Simulation summary

Formula & Symmetry & Case & Method & Remark & Result \\
\hline
AuTlS$_{2}$ & P4/mbm & Co-for-Au substitution, 1 in every 8 substituted & r2SCAN+rVV10 & - & net spin magnetisation per cell 1.926 μB; largest on-site spin moment 1.702 μB \\
Y$_{2}$AuCuSi$_{2}$ & P$\bar{6}$m2 & neutral Cu vacancy defect, calculated in a cell of 24 atoms & HSE06 & - & average DOS within approximately ±0.4 eV of the Fermi level 0.251 states/eV per atom \\
NiAl$_{12}$ & Im$\bar{3}$ & - & EAM (force field) & - & incompressibility 87 GPa \\
Ag$_{3}$Cu & P$\bar{6}$m2 & - & PET-OMAD-S (machine-learned potential) & without LO-TO splitting & ω$_{max}$(Γ) 208 cm-1 \\
Sb$_{2}$AsS$_{2}$ & C2/m & Cr-for-Sb substitution (3-fold site), 1 in every 12 substituted & r2SCAN+rVV10 & doubtful: it includes the strain energy of another functional's geometry & substitution energy 0.33 eV \\
TaNbCrFe & P4mm & - & PBEsol & - & average DOS within approximately ±0.2 eV of the Fermi level 0.695 states/eV per atom; mean magnitude of the group velocity on the Fermi surface 2.721 10⁵ m/s; DOS spin polarization near E$_{F}$ 16.06 %; Voigt–Reuss–Hill shear modulus 77.66 GPa; Young's modulus E in the Hill approximation 209.8 GPa; C11 399.3 GPa \\
ZrAuIn & P63/mmc & - & SevenNet-0 (machine-learned potential) & - & incompressibility 101 GPa \\
Ga$_{8}$As$_{3}$Sb$_{5}$ & Amm2 & Se-for-Sb substitution (site 3 of 4), 1 in every 10 substituted & r2SCAN & - & a-axis lattice constant 4.218 Å; unit cell dimension b 8.472 Å; lattice constant c 23.68 Å; average nearest-neighbor distance at the 4-coordinate dopant site 2.610 Å; relative change in mean atomic volume -0.060 % \\
Mg$_{4}$Pd$_{2}$GaAl & P$\bar{6}$m2 & - & PBEsol & without LO-TO splitting & ω$_{max}$(Γ) 318 cm-1 \\
In$_{2}$Ga$_{5}$P$_{2}$As$_{5}$ & P1 & Cd-for-In substitution (next to 4 As), 1 in every 4 substituted & r2SCAN+D3(BJ)-ATM & doubtful & substitution energy 0.88 eV \\
AgZn$_{2}$Ga & P4/mmm & (110)-oriented surface, 9.6 Å slab & LDA & doubtful & E$_{vac}$ − E$_{F}$ 4.53 eV \\
Ti$_{2}$W$_{2}$C$_{3}$ & C2/m & (110)-oriented surface, 8.7 Å slab & HSE06 & - & calculated band-gap energy 0.00 eV \\